DFT results

Within LAK on r2SCAN geometries, a Ga atom (bonded to 4 O at 1.83 to 1.91 Å) in a-InGaZnO$_4$ (low density, 4.75 g/cc) (defect-free, quenched sample 4) (remark: such values missed their lab check; a learned potential made the glass; the sign means little, as η is near 1) is found to have a NQCC C_Q for Ga-71 of -15.6 MHz.
The reaction [C2H5S]* + Hf(NMe2)4 → NMe2* + [C2H5S]Hf(NMe2)3 (Hf(NMe2)4 = tetrakis(dimethylamido)hafnium) at a full inhibitor layer of ethanethiol (bound by EtSH + OH* → C2H5S* + H2O; 3.3 per nm²), less one molecule per cell, on amorphous HfO2 with 6.7 OH per nm² (1.19 nm² cell) was studied in ωB97M-V//r2SCAN+rVV10 (remark: not checked against measurements; an unconfirmed saddle; one patch of a glass that a learned potential made), where its energy of the transition state with respect to the separated reactants equals -0.74 eV and its reaction barrier from the adsorbed state equals 0.60 eV.
Within r2SCAN+rVV10, the etch step Cl(g) → Cl (on the site's own Si), with none of the surface's bonds parted (the first reaction of Cl• near the Si-Si back bond of (*Si)3SiCl) on Si(111) with every top Si atom bearing a single H (1.15 nm² cell) (remark: not checked against measurements; its electronic state is in doubt; without the halogen atom's spin-orbit coupling) is found to have an E(product) − E(separated reactants) of -1.22 eV.
Within r2SCAN+rVV10, the reaction [C8H17O3P]H* + RuO4 → [C8H17O3P]ORuO2(OH)* at a full inhibitor layer of octylphosphonic acid (bound by OctPO3H2 + OH* → PC8H18O3* + H2O; 4.1 per nm²), less one molecule per cell, on a-SiO$_2$ with a surface OH coverage of 4.1 per nm² (1.45 nm² cell) (remark: an unconfirmed saddle; one patch of a glass that a learned potential made; the reference layer relaxed to a lower form; the slab has a lower form) is found to have a transition-state H–O distance (reacting atoms) of 1.15 Å, a transition-state C–O distance (reacting atoms) of 2.35 Å and a transition-state C–H distance (reacting atoms) of 1.43 Å.
the reaction Ru(EtCp)(dmpd)* + H* → Ru(EtCp)* + Hdmpd* on Ru(0001) precovered with 5.0 H per nm² (1.59 nm² cell, Hdmpd: 2,4-dimethyl-1,3-pentadiene, dmpd: 2,4-dimethylpentadienyl) was studied in harmonic transition-state theory on r2SCAN+rVV10//rev-vdW-DF2 (remark: the same calculation in rev-vdW-DF2 missed its lab check on clean surfaces' barriers; the barrier may be too high, as the path starts above the reactants' lowest state; the search may have missed a lower arrangement of the layer; the barrier may be too low, as DFT didn't follow the whole path; DFT didn't follow the whole path; may be too fast, as any rise to the separated fragments isn't counted), where its log10 of the forward rate constant in s⁻¹ at 200 °C, per site at unit coverages equals -0.8, its log10 of the forward rate constant in s⁻¹ at 300 °C, per site at unit coverages equals 1.6 and its log10 of the forward rate constant in s⁻¹ at 400 °C, per site at unit coverages equals 3.3.